With r2SCAN, we obtain for orthorhombic lithium palladium silver hydride (LiPd2AgH2) [Cmmm] a quadrupole coupling size (Pd) of 139 MHz, a highest NQR line (Pd) of 41.7 MHz, a field gradient Vzz (Ag) of 6.50 ×10²¹ V/m², a field gradient's asymmetry (Ag) of 0.34, a field gradient Vzz (H) of -0.14 ×10²¹ V/m² and a field gradient's asymmetry (H) of 0.02.
With r2SCAN, we obtain for orthorhombic intermetallic La8MgNi2Al [Imm2] a quadrupole coupling size (Al) of 1.88 MHz and a highest NQR line (Al) of 0.545 MHz.
With r2SCAN, we obtain for tetragonal intermetallic BaNiSn3 [I4mm] a quadrupole coupling size (Ni) of 7.52 MHz and a highest NQR line (Ni) of 3.76 MHz.
Calculations on orthorhombic rubidium strontium fluoride (RbSr2F6) [Fmmm] with r2SCAN yield a quadrupole coupling size (Sr) of 16.3 MHz and a highest NQR line (Sr) of 2.49 MHz.
Calculations on tetragonal francium thallium niobium sulfide (FrTl2NbS4) [I-42m] with r²SCAN+rVV10 yield a quadrupole coupling size (Nb) of 27.8 MHz, a highest NQR line (Nb) of 4.63 MHz, a field gradient Vzz (S) of -2.42 ×10²¹ V/m², a field gradient's asymmetry (S) of 0.92, a quadrupole coupling size (S) of 4.05 MHz and a highest NQR line (S) of 2.30 MHz.
Calculations on NaLi2Ba3H9 [P-3m1] with r2SCAN yield a quadrupole coupling size (Li) of 0.0056 MHz and a highest NQR line (Li) of 0.0028 MHz.
With r2SCAN, we obtain for SrIn5Ga2 [Immm] a quadrupole coupling size (Ga) of 16.2 MHz and a highest NQR line (Ga) of 8.10 MHz.
With r2SCAN, we obtain for Sr2MgPt4Sb3 [P-4m2] a quadrupole coupling size (Mg) of 4.05 MHz and a highest NQR line (Mg) of 1.21 MHz.
Calculations on monoclinic MnSn2O2Br2 [C2/m] with r²SCAN+U+rVV10 yield a quadrupole coupling size (Br) of 43.9 MHz and a highest NQR line (Br) of 22.0 MHz.
With r2SCAN, we obtain for orthorhombic intermetallic Zr3Zn2Al [Cmmm] a quadrupole coupling size (Al) of 3.44 MHz and a highest NQR line (Al) of 1.00 MHz.
Calculations on tetragonal potassium sodium osmium oxide (KNaOsO4) [I-4] with r2SCAN yield a quadrupole coupling size (Na) of 0.781 MHz, a highest NQR line (Na) of 0.390 MHz, a field gradient Vzz (O) of 8.35 ×10²¹ V/m², a field gradient's asymmetry (O) of 0.45, a quadrupole coupling size (O) of 5.17 MHz and a highest NQR line (O) of 1.50 MHz.
Calculations on tetragonal intermetallic Au2NiAl [P4/mmm] with r2SCAN yield a quadrupole coupling size (Al) of 2.38 MHz and a highest NQR line (Al) of 0.713 MHz.
Calculations on tetragonal palladium platinum antimonide (Pd2Pt9Sb) [P4/mmm] with r2SCAN yield a quadrupole coupling size (Sb) of 31.1 MHz and a highest NQR line (Sb) of 9.34 MHz.
Calculations on tetragonal CsLu(BH4)4 [I4_1/a] with r2SCAN yield a quadrupole coupling size (Lu) of 226 MHz, a highest NQR line (Lu) of 48.4 MHz, a field gradient Vzz (B) of -0.73 ×10²¹ V/m², a field gradient's asymmetry (B) of 0.20, a quadrupole coupling size (B) of 0.714 MHz and a highest NQR line (B) of 0.359 MHz.
Calculations on orthorhombic BiSbO3 [Pnnm] with r²SCAN+rVV10 yield a quadrupole coupling size (Sb) of 561 MHz and a highest NQR line (Sb) of 163 MHz.
With r2SCAN, we obtain for monoclinic Ni3BAs [C2/m] a quadrupole coupling size (As) of 81.8 MHz and a highest NQR line (As) of 40.9 MHz.
Calculations on hexagonal sodium lithium phosphide (Na2LiP) [P6_3/mmc] with r2SCAN yield a quadrupole coupling size (Li) of 0.297 MHz, a highest NQR line (Li) of 0.148 MHz, a field gradient Vzz (P) of 2.41 ×10²¹ V/m² and a field gradient's asymmetry (P) of 0.00.
Calculations on monazite-type LaVO4 with r2SCAN yield a quadrupole coupling size (V) of 5.41 MHz and a highest NQR line (V) of 1.11 MHz.
With r2SCAN, we obtain for ZrMoSb4 [Cm] a quadrupole coupling size (Mo) of 4.32 MHz and a highest NQR line (Mo) of 1.22 MHz.
Calculations on C12H20Ge2O2 [P21/c] with r²SCAN+rVV10 yield a quadrupole coupling size (O) of 12.1 MHz and a highest NQR line (O) of 3.52 MHz.
With r2SCAN, we obtain for rhombohedral niobium chromium silicide (Nb2Cr3Si) [R-3m] a quadrupole coupling size (Cr) of 17.6 MHz, a highest NQR line (Cr) of 10.0 MHz, a field gradient Vzz (Si) of -3.27 ×10²¹ V/m² and a field gradient's asymmetry (Si) of 0.00.
With r2SCAN, we obtain for trigonal calcium lanthanum neptunium oxide (CaLaNpO6) [P-31c] a quadrupole coupling size (O) of 2.01 MHz and a highest NQR line (O) of 0.603 MHz.
With r²SCAN+U, we obtain for monoclinic Rb2PuBr2Cl4 [C2/m] a quadrupole coupling size (Br) of 73.5 MHz, a highest NQR line (Br) of 36.7 MHz, a field gradient Vzz (Cl) of 4.02 ×10²¹ V/m², a field gradient's asymmetry (Cl) of 0.07, a quadrupole coupling size (Cl) of 7.94 MHz and a highest NQR line (Cl) of 3.97 MHz.
With r2SCAN, we obtain for monoclinic strontium gadolinium fluoride (SrGd2F8) [C2/m] a quadrupole coupling size (Gd) of 343 MHz and a highest NQR line (Gd) of 172 MHz.